cubic CsSnI3 (Pm-3m) | DFT (PBEsol) | density: 4.582 g cm⁻³ | mean NN distance: 3.313 Å | unit cell dimension a: 6.119 Å | mean distance d_avg of the 6 nearest atoms from the Sn site: 3.060 Å; vs measured: a = 6.219 Å (α, cubic perovskite, high-temperature phase, stable above 426 K)